DFT results

a-InGaZnO$_4$ (cooling rate 270 K/ps), O atom (bonded to 1 In and 2 Ga; 2.68 Å from the defect) at an O vacancy holding one H (charge -1; as H on metal; the missing O was bonded to 2 In and 1 Zn; nearest metals In at 1.9 Å, In at 2.0 Å, In at 2.6 Å, Ga at 3.2 Å and Ga at 3.3 Å) by HSE06 on r2SCAN geometries (remark: such values missed their lab check; a learned potential made the glass; metals trap two of the electrons, and in HSE06 such forms are almost never as stable as charge +1; includes a lasting rearrangement of the glass) -> ¹⁷O quadrupolar coupling constant C_Q 5.20 MHz